{"compound": "(001) AgCu2SbS4 surface", "space_group": "No. 121", "method": "r2SCAN+rVV10", "ionisation energy [eV]": 5.26}
{"compound": "Zn3SeS2", "space_group": "Cc", "system": "(33-1) surface", "method": "r2SCAN+rVV10", "specific surface energy [J m⁻²]": 0.64}
{"compound": "Fe6CoSi", "space_group": "No. 123", "method": "r²SCAN", "maximum magnetic moment on an individual atom [μ_B]": 2.66, "spontaneous magnetization [T]": 2.17, "magnitude of the spin polarisation P at the Fermi energy [%]": 35, "energy advantage of parallel spin alignment over the best alternative arrangement [meV per magnetic atom]": 69}
{"compound": "Bi4Te5Se", "space_group": "No. 12", "method": "r2SCAN+rVV10", "shear elastic modulus [GPa]": 18, "tensile modulus [GPa]": 45}
{"compound": "LiY2Al2O5S2", "space_group": "No. 71", "method": "r²SCAN", "formation energy per atom [eV/atom]": -2.85}
{"compound": "(02-21) Tm2Fe17C3 surface", "space_group": "No. 166", "method": "r²SCAN", "specific surface energy [J m⁻²]": 2.33}
{"compound": "MgMnTiS4", "space_group": "No. 74", "method": "r²SCAN", "B0 [GPa]": 73}
{"compound": "SrW2O6", "space_group": "No. 12", "method": "r2SCANh", "computed direct band gap [eV]": 2.45, "computed electronic band gap Eg with SOC included [eV]": 2.39, "mass density [g/cc]": 7.30, "E_hull (compound itself excluded from the hull) [meV per atom]": 59}